DFT results

N2H4* decomposition to 2 NH2* on the (110) surface of molybdenum already carrying 2.3 cyclopentadienyl (Cp) groups per square nanometer, in-plane cell area 1.75 nm² by harmonic transition-state theory on rev-vdW-DF2 (remark: this method missed its lab check on clean surfaces' barriers) -> log10 of the forward rate constant in s⁻¹ at 200 °C 11.8, log10 of the forward rate constant in s⁻¹ at 300 °C 12.1, log10 of the forward rate constant in s⁻¹ at 400 °C 12.3, log10 k_b (s⁻¹ per site, unit coverages) at 300 °C -13.1
surface reaction Si(CH3)(OC(CF3)(CHC(CF3)(O)))(ads) → SiOC(CF3)(CHC(CF3)(O))(ads) + CH3(ads) on Ru(0001) by harmonic transition-state theory on rev-vdW-DF2 (remark: this method missed its lab check on barriers) -> log10 of the forward rate constant in s⁻¹ at 200 °C 1.3, log10 of the forward rate constant in s⁻¹ at 300 °C 3.3, log10 of the forward rate constant in s⁻¹ at 400 °C 4.6, log10 k_b (s⁻¹ per site, unit coverages) at 300 °C 5.8